ordered NiGe0.5Si0.5 (P21/m, #11) / DFT-PBE / volume: 13.1 Å3/atom
Ge2SiC (P3m1, #156) / DFT-PBEsol / volume: 16.3 Å3/atom
antimony triselenide (Pnma, #62), 2D sheet, 3 layers / HSE06@PBE / conduction band minimum below the vacuum level: 4.02 eV [experiment: Sb2Se3 (Pnma): electron affinity = 4.15 eV]
CoAuTl2Al2 (R-3m), (11-20) surface, 8.4 Å film / DFT-PBE / density of electronic states g(E) within roughly 0.2 eV on either side of the Fermi level: 0.631 states/eV per atom
Ga2AlAsNP (C2221, #20) / DFT-PBE / E_form: -0.43 eV/atom
distrontium cuprate (Immm, #71), (010) surface plane, 7.8 Å film / PET-OMat-S (machine-learned potential) / γ_surf: 0.90 J/m²
zinc-blende SiGe (F-43m), (110) surface, 7.8 Å film, hydrogen-capped / HSE06@PBE / ionization energy: 4.91 eV
Bi4PO4Cl (C2/m, #12) / HSE06@PBE / calculated E_gap: 0.99 eV
ordered AlAs0.5Sb0.5 (P2, #3), Sn_Al center (site 2 of 2), 1 in 12 / SCAN / calculated widest DOS gap near the Fermi level EF: 0.729 eV / calculated highest occupied to lowest unoccupied eigenvalue gap: 0.000 eV
corundum V2O3 (R-3c), (0001) surface, 9.5 Å film / PBE+D2 (remark: doubtful: it includes the strain energy of another functional's geometry) / γ_surf: 1.88 J/m²
TaW2 (Fmmm, #69), (001) surface plane, 20.2 Å film / DFT-PBE (remark: doubtful: it includes the strain energy of another functional's geometry) / γ_surf: 3.13 J/m²
Fe3Co3PdPt2Ni3 (Pm, #6) / DFT-PBEsol / total magnetic moment per atom: 1.32 μ_B/atom
Hf3C2N (Immm, #71) / DFT (LDA) / density of electronic states g(E) within roughly 0.4 eV on either side of the Fermi level: 0.182 states/eV per atom
Sn2GeS2Se4, 2D sheet / DFT-HSE06 / calculated widest DOS gap near the Fermi level EF: 1.108 eV / calculated highest occupied to lowest unoccupied eigenvalue gap: 1.108 eV
rhodium monoboride (P63/mmc, #194), (10-10) surface plane, 8.7 Å film / PET-OMat-S (machine-learned potential) / γ_surf: 2.23 J/m²
wurtzite ZnSe (P63mc), Cu substituting for Zn, under +2% of biaxial strain in the (0001) plane, 5.56% Cu / DFT-HSE06 / calculated widest DOS gap near the Fermi level EF: 1.743 eV / calculated highest occupied to lowest unoccupied eigenvalue gap: 0.370 eV / total magnetic moment per cell: 1 Bohr magnetons / maximum local spin moment: 0.310 Bohr magnetons [experiment: undoped ZnSe (wurtzite, P63mc): band gap = 2.8 eV]